Calculated properties

Formula  Symmetry  Case  Theory  Remark  Substitutional energy [eV]
rhombohedral La2PbSnO6  R3  nitrogen substituting for oxygen (3-fold site), substitution level 1/24  HSE06  -  5.01
hexagonal ScPtGa  P-6m2  magnesium substituting for scandium, substitution level 1/12  vdW-DF2  doubtful: it includes the strain energy of another functional's geometry  0.99
Ca2Cu7Al3  P2/m  In substituting for Al (next to 2 Al and 6 Cu), 1 in 6  PET-OMat-S (machine-learned potential)  -  0.45
cubic Hf4Co7Ge6  Im-3m  scandium substituting for hafnium, substitution level 1/8  vdW-DF3-opt1  doubtful: it includes the strain energy of another functional's geometry  -0.36
MgAl2O4 spinel  Fd-3m  mercury substituting for aluminum, substitution level 1/16  WC  doubtful: it includes the strain energy of another functional's geometry  8.78
B2 PdCu  Pm-3m  Pt substituting for Cu, 1 in 16  r²SCAN  -  0.54
monoclinic Rb2Ag2ZrS2Se2  C2  titanium substituting for zirconium, substitution level 1/4  HSE06  doubtful: it includes the strain energy of another functional's geometry  0.45
tetragonal Ba2CoZnN  P4/mmm  gallium substituting for cobalt, substitution level 1/6  PBEsol  -  0.74
cubic TaCr2  Fd-3m  tin substituting for tantalum, substitution level 1/8  PBEsol  -  0.61
Mo3NiB3  Cmcm  Nb substituting for Mo (15-fold site), 1 in 18  PBEsol  -  -0.59
monoclinic SnGe7Se3Te5  Pm  sulfur substituting for tellurium (site 2 of 5), substitution level 1/10  PBEsol  -  -0.33
monoclinic Ti3B4  C2/m  silver substituting for titanium (7-fold site), substitution level 1/15  HSE06  -  3.92
cubic VRh3  Pm-3m  tungsten substituting for vanadium, substitution level 1/8  r2SCAN+SOC  -  0.63
L12-ordered Fe3Pt  -  antimony substituting for iron, substitution level 1/24  PET-OMat-S (machine-learned potential)  -  0.38
triclinic Cd3Ga2HfO8  P1  silver substituting for cadmium (site 3 of 3), substitution level 1/6  SevenNet-l3i5+D3(BJ) (machine-learned potential)  -  2.41
monoclinic In2Ga2Al3As7  Cm  antimony substituting for arsenic (site 3 of 4), substitution level 1/14  PBEsol+D3(BJ)  doubtful: it includes the strain energy of another functional's geometry  0.74
rhombohedral perovskite BiAlO3  -  rhodium substituting for bismuth, substitution level 1/8  HSE06  doubtful: it includes the strain energy of another functional's geometry  2.16
Li2CoGeS4  Pc  As substituting for S (site 1 of 4), 1 in 16  SevenNet-l3i5 (machine-learned potential)  -  1.44
ScTeS  Cmcm  Br substituting for Te, 1 in 12  TM  doubtful: it includes the strain energy of another functional's geometry  -0.93
In2TeSe  R-3m  Cl substituting for Se, 1 in 7  HSE06  doubtful: it includes the strain energy of another functional's geometry  -0.11
triclinic In2Ga2Al3Sb7  P1  silicon substituting for antimony (site 3 of 7), substitution level 1/14  r2SCAN+D4  -  1.11
Ti8C5  R-3m  S substituting for C (site 3 of 3), 1 in 10  MS1  doubtful: it includes the strain energy of another functional's geometry  0.25
Ca2InGaN2  P4mm  Yb substituting for Ca (site 1 of 2), 1 in 8  PBEsol  doubtful: a missing or small moment may come from starting with too little spin, or none  -0.67
CuSbSe  P213  Mn substituting for Sb, 1 in 8  PBEsol  -  0.91
cubic ZnSn2  Fm-3m  lithium substituting for zinc, substitution level 1/8  r²SCAN  doubtful  -0.80
Pb3SnSe2Te2  R3m  Sb substituting for Te (next to 6 Pb), 1 in 8  MS2  doubtful: it includes the strain energy of another functional's geometry  1.20
cation-ordered rock-salt Li3NbO4  -  gallium substituting for niobium, substitution level 1/4  LDA  doubtful: it includes the strain energy of another functional's geometry  8.30
orthorhombic Zn2HfO4  Imma  boron substituting for zinc (4-fold site), substitution level 1/8  LDA  doubtful: it includes the strain energy of another functional's geometry  1.46
tetragonal Ti3Ru8Al5  I4mm  tin substituting for aluminum (site 1 of 5), substitution level 1/10  SCAN+rVV10  doubtful: it includes the strain energy of another functional's geometry  1.22
monoclinic Pb2SeTe  Pm  bromine substituting for tellurium (site 2 of 3), substitution level 1/6  HSE06  doubtful: it includes the strain energy of another functional's geometry  -0.12
tetragonal Rb2SrCdAs2  P-4m2  gallium substituting for cadmium, substitution level 1/4  r2SCAN+D3(BJ)  -  0.83
cubic NbRhNi4  F-43m  chromium substituting for niobium, substitution level 1/4  mBEEF  doubtful: it includes the strain energy of another functional's geometry  1.67